Computed values

## Ca4Si5Ge3 in R3m
AM05 results
remark: doubtful: it includes the strain energy of another functional's geometry
energy of mixing from CaSi2 and CaGe2 in the R-3m structure: 12.33 meV/atom